When B in a void on the film side of the a-Ti0.50(Si,Ge)0.50/Si0.5Ge0.5 interface (sample 16, site 2, coordinated by 3 Ti, 2 Ge and 4 Si) is calculated with a tunnelling model on HSE06 + spin-orbit coupling, the base-10 logarithm of the contact resistivity in Ω·cm² is -9.00.
We ran a tunnelling model on HSE06 + spin-orbit coupling on B in a void of the film (site 2, with 1 Ti and 2 Si as neighbours) at a contact of amorphous Ti0.50Si0.50 on Si, sample 4 and found that its base-10 logarithm of the contact resistivity in Ω·cm² is -8.47.
We ran a tunnelling model on HSE06 + spin-orbit coupling on Se substituting for Ge in plane 1 at the interface of amorphous Ti0.33(Si,Ge)0.67 on Si0.5Ge0.5 (site 3, with 1 Ti, 2 Ge and 1 Si neighbors, sample 2) and found that its base-10 logarithm of the contact resistivity in Ω·cm² is -9.28.
We ran a tunnelling model on HSE06 + spin-orbit coupling on Sb substituting for Ge in plane 3 at the interface of amorphous Ti0.33(Si,Ge)0.67 on Si0.5Ge0.5 (site 4, with 1 Ti, 1 Ge and 3 Si neighbors, sample 4) and found that its base-10 logarithm of the contact resistivity in Ω·cm² is -9.22.
When B for Si in plane 2 (site 4, with 4 Si as neighbours) at a contact of amorphous Pt0.50Si0.50 on Si, sample 2 is calculated with a tunnelling model on HSE06 + spin-orbit coupling, the base-10 logarithm of the contact resistivity in Ω·cm² is -9.28.
We ran a tunnelling model on HSE06 + spin-orbit coupling on Ga-doped a-Ti0.50Si0.50/Si contact sample 14 (dopant on Si site 3, layer 2, coordination: 2 Ti + 4 Si) and found that its base-10 logarithm of the contact resistivity in Ω·cm² is -8.59.